DFT results

According to GGA-PBEsol, the band of the Si-O stretch of O bonded to B and Si (mixed with the B-Cl stretch of Cl bonded to B; one mode per cell) at the reacting site after the step O-SiMe3* + BCl3 → O-BCl2* + SiMe3Cl (earlier: SiMe3(NMe2) binds at O-H and loses NMe2 as HNMe2) on α-cristobalite SiO2(101) with 4.9 single silanols per nm² (1.6 nm² cell) (remark: such values missed their lab check in r2SCAN+rVV10; the product may have lower forms) has a harmonic wavenumber of 845 1/cm. At the PBEsol at r²SCAN's lattice level, the scandium–boron complex (ScGa–BGa) in GaN (charge +1, Cs symmetry, local vibrational mode: the 3rd highest of 8, mostly of atoms other than the defect's B) shows a harmonic wavenumber of 807 1/cm.